Calculated properties

r²SCAN run on Pd5SiBi (space group P4/mmm, tetragonal) finished: enthalpy of formation = -0.5 eV/atom
r²SCAN run on ScMg3Zn4 (space group I4/mmm, tetragonal) finished: plasma frequency = 5.86 eV, Fermi velocity vF (rms) = 8.04 ×10⁵ m/s, figure of merit ρ0λ = 12.4 ×10⁻¹⁶ Ω m², lowest plasma frequency ωp = 5.77 eV, maximum plasma frequency = 6.04 eV, ρλ product along the best axis = 12.2 ×10⁻¹⁶ Ω m²
r2SCAN+U run on CoSi(BO3)2 (space group R-3, rhombohedral) finished: mean net atomic charge of Co from Bader analysis = 1.47 e, mean net atomic charge of Si from Bader analysis = 3.35 e, mean net atomic charge of B from Bader analysis = 2.43 e, mean net atomic charge of O from Bader analysis = -1.61 e
r2SCAN + spin-orbit coupling run on Ag2SnSeS2 (space group Cmc21, orthorhombic) finished: energy separation of the spin-split valence bands = 5 meV, coefficient α of the SOC-induced valence-band spin splitting = 0.22 eV Å, energy separation of the spin-split conduction bands = 3 meV, spin-splitting parameter α of the conduction band = 0.32 eV Å
r²SCAN run on K3LiCd2H8 (space group P-3m1, trigonal) finished: electric field gradient (EFG) Vzz at lithium nuclei = -0.033 ×10²¹ V/m², Li quadrupolar asymmetry parameter ηQ = 0.00, absolute value of eQV_zz/h at the lithium nucleus = 0.032 MHz, frequency of the uppermost Li NQR line = 0.016 MHz, electric field gradient (EFG) Vzz at cadmium nuclei = -9.12 ×10²¹ V/m², Cd quadrupolar asymmetry parameter ηQ = 0.00
r²SCAN run on TiCu3Zn (space group Cmcm, orthorhombic) finished: shortest Cu–Cu bond length = 2.47 Å, shortest Ti–Cu distance = 2.55 Å, shortest Cu–Zn distance = 2.56 Å
r2SCAN+rVV10 run on C2H8FN4O4P (space group Cc) finished: ΔE_hull = 28 meV per atom, atomisation energy per atom = 4.44 eV/atom, mass per unit volume = 1.87 g cm⁻³
r²SCAN run on Ti10AuSb5 (space group I422, tetragonal) finished: orbital-resolved DOS at EF for Ti 3d (eV⁻¹ per Ti atom) = 0.92, orbital-resolved DOS at EF for Au 5d (eV⁻¹ per Au atom) = 0.13, orbital-resolved DOS at EF for Sb 5s (eV⁻¹ per Sb atom) = 0.008, orbital-resolved DOS at EF for Sb 5p (eV⁻¹ per Sb atom) = 0.061
HSE06 run on Rb3LaPm2S6 (space group C2/m) (remark: 4f levels left out) finished: calculated lowest direct bandgap = 3.51 eV
r2SCAN+rVV10 run on YBiCl6 (space group C2) finished: effective mass of holes at 19° to the bc-plane normal = 2.1 m₀, hole effective mass mh* at 19° from [001] = 4.4 m₀, hole mass along the b-axis = 5.7 m₀
r²SCAN run on ZrPd4Zn5 (space group P4/mmm, tetragonal) finished: orbital-resolved DOS at EF for Zr 4d (eV⁻¹ per Zr atom) = 1.25, orbital-resolved DOS at EF for Pd 4d (eV⁻¹ per Pd atom) = 0.19, orbital-resolved DOS at EF for Zn 3d (eV⁻¹ per Zn atom) = 0.010
r2SCAN+rVV10 run on KTl2TcBr8 (space group P2/m, monoclinic) finished: shortest Tc–Br distance = 2.49 Å, shortest Tl–Br distance = 2.99 Å, shortest K–Br distance = 3.33 Å